Formula & Space group & Method & L* value & a* coordinate in CIELAB color space & Color parameter b* & Chroma C* \\
\hline
AgPt$_{2}$Y$_{4}$ & R-3m & r²SCAN & 72 & 12 & 15 & 19 \\
Ga$_{9}$Ir$_{2}$Ca & P6/mmm & r²SCAN & 82 & -1 & 0.00 & 1 \\